Calculated properties

CuVS3 in Pnma, element: S, hole: whole by r2SCAN, with a whole hole => first inflection of the S K edge with a whole hole 2469.1 eV, first peak of the S K edge with a whole hole 2471.2 eV, cross-section at the first peak of the S K edge with a whole hole 0.107 Mb, tallest peak of the S K edge with a whole hole 2479.4 eV